Computed values

| Compound | Symmetry | Case | lab value | Theory | Remark | Result |
|---|---|---|---|---|---|---|
| Al6C3SeS2 | - | (10-10) film, about 10 Å thick ({11-20} on the underlying hexagonal axes), with Ga for the outermost Al | - | SCAN | - | electron affinity (EA) 3.4 eV |
| ZrSc5GaTe2 | Amm2 | - | - | PET-OMat-S (machine-learned potential) | - | aggregate shear-wave velocity VS 2.748 km/s; Debye temperature from elastic constants 322.2 K |
| LuScO2Br2 | P4mm | sheet, 1 layer | - | MACE-MPA-0+D3(BJ) (machine-learned potential) | - | cleavage energy Ecl 0.4 J/m² |
| Al6SbP2As3 (10-10) surface | P31m | slab thickness = 12.0 Å | - | DFT (PBE) | doubtful: it includes the strain energy of another functional's geometry | surface energy per unit area 0.7 J/m² |
| MgCdHgTe3 (0 1 0) surface | Imm2 | slab thickness = 6.9 Å | - | PET-OMAD-S (machine-learned potential) | - | surface energy per unit area 0.3 J/m² |
| ordered W0.5Mo0.5Ge2 (1 1 0) surface | Cmme | slab thickness = 6.1 Å | - | MACE-MPA-0 (machine-learned potential) | - | surface energy per unit area 1.7 J/m² |
| Rb2PdC2 (11-20) surface | P-3m1 | slab thickness = 5.3 Å | - | revPBE | doubtful: it includes the strain energy of another functional's geometry | surface energy per unit area 0.2 J/m² |
| Y2PtZn | P4/mmm | neutral missing Zn atom (v_Zn), cell size N_atoms = 32 | - | DFT (r2SCAN) | - | N(E) within ~0.4 eV of EF 0.581 states/eV per atom |
| rutile OsO2 (0 0 1) surface | - | slab thickness = 6.4 Å | - | MACE-MPA-0 (machine-learned potential) | - | surface energy per unit area 1.9 J/m² |
| LiRh2As | Fm-3m | (110) surface, 4.1 Å film | - | DFT (r2SCAN) | - | ⟨dNN⟩ 2.525 Å; separation of the film's two opposite outermost atomic planes 3.396 Å; separation of the closest pair of atoms 2.455 Å |
| FeB-type LaSi (0 0 1) surface | Pnma | slab thickness = 11.9 Å | - | DFT (r2SCAN) | - | N(E) within ~0.2 eV of EF 0.795 states/eV per atom |
| AlNbCo6 | P4/mmm | neutral Al-on-Nb antisite, 32-atom cell, from the pure elements | - | SevenNet-l3i5 (machine-learned potential) | - | defect formation energy 0.1 eV |
| Sc2CS | P3m1 | - | - | HSE03 | - | computed minimum vertical band gap 1.942 eV |
| Ga5Al3N3Sb3As2 | P3m1 | - | - | DFT (PBE) | doubtful: it includes the strain energy of another functional's geometry | Ga5Al3N3As5–Ga5Al3N3Sb5 mixing energy (P3m1 endmembers as reference) 9.563 meV atom⁻¹ |
| BaSrZrTiO6 | Pm | - | - | rigid-ion Morse (force field) | doubtful | Debye temperature from elastic constants 570.9 K |
| H4NBr (1 1 0) surface | P-43m | slab thickness = 8.4 Å | - | PBE0@PBE | - | VBM depth below vacuum 6.8 eV |
| CdHg3Se2Te2 | Cmm2 | - | - | DFT (PBE) | - | a-axis lattice constant 9.121 Å; b 9.126 Å; unit-cell parameter c 6.458 Å |
| YMnAl (1 0 0) surface | P4/nmm | slab thickness = 10.5 Å | - | DFT (PBEsol) | - | surface energy per unit area 1.5 J/m² |
| ordered Hf0.5Ti0.5O2 (0 0 1) surface | P2/c | slab thickness = 7.6 Å | - | DFT (PBE) | - | electron affinity (EA) 3.7 eV |
| MoSi2-type Hf2Cu (1 0 0) surface | I4/mmm | slab thickness = 4.7 Å | - | DFT (r2SCAN) | - | work function φ 3.6 eV |
| Ni2InSb | Pmn21 | - | - | DFT (PBEsol) | - | a-axis lattice constant 3.838 Å; b 6.102 Å; unit-cell parameter c 5.484 Å; ρ_calc 9.154 g cm⁻³; ⟨dNN⟩ 2.559 Å; separation of the closest pair of atoms 2.510 Å |
| Zn4Se2STe | Pmm2 | - | - | WC | - | CBM effective mass 0.10 m_0 |
| chalcopyrite AgGaS2 (1 1 0) surface | I-42d | slab thickness = 4.1 Å | - | DFT (PBE) | - | electron affinity (EA) 3.9 eV |
| SrI2 (0 0 1) surface | Pnma | slab thickness = 4.3 Å | - | PBE0@PBE | - | VBM depth below vacuum 7.5 eV |
| Li2FCl (11-20) surface | P3m1 | slab thickness = 10.7 Å | - | r²SCAN0+D4 | - | VBM depth below vacuum 8.9 eV |
| ordered InSe0.75S0.25 | Cm | sheet, 1-layer-thick film | - | PBE+D3(BJ) | - | mh* (harmonic average over directions) 3.565 m_0 |
| InGaAlAs3 (11-20) surface | P3m1 | slab thickness = 6.2 Å | - | HSE06@PBE | - | computed Eg 0.9 eV |
| Ruddlesden–Popper LiLaTiO4 (1 0 0) surface | - | slab thickness = 7.5 Å | - | DFT (r2SCAN) | - | surface energy per unit area 1.0 J/m² |
| ZrWN2 | P3 | Ti substituting for Zr (3-fold site), 1 in 9 | - | DFT (PBEsol) | - | substitution energy 0.1 eV |
| W3MoS6Se2 | Cm | sheet, 1-layer-thick film | - | PBE+D3(BJ) | - | E_form -0.8 eV/atom |
| OsPtO4 | Cmmm | neutral Pt vacancy, 24-atom cell, from the pure elements | - | SevenNet-l3i5 (machine-learned potential) | - | defect formation energy 1.1 eV |
| zinc-blende AlSb (1 1 0) surface | - | slab thickness = 6.6 Å | electron affinity = 3.65 eV (single crystal, (110) face, photoelectric threshold minus gap) | DFT (r2SCAN) | - | electron affinity (EA) 4.9 eV |